First-principles data

With DFT (LDA), we obtain for cubic perovskite lead titanium oxide (optimized from Pm-3m input geometry) a computed lowest direct bandgap of 1.518 eV.

Calculations on S1 Se1 Sn5 Te3 (I4mm) with hybrid DFT (HSE06) yield a computed lowest direct bandgap of 0.274 eV.

With hybrid DFT (HSE06), we obtain for Na1 P1 Sn1 (P63mc) ((10-10) biaxial strain, ε = +1%) a computed lowest direct bandgap of 1.609 eV.

Calculations on Cd1 O6 Si2 Zn1 (R3) (uniaxial ε_[1-100] = +3%, ε⊥ = 0) with DFT (PBE) yield a computed lowest direct bandgap of 2.997 eV.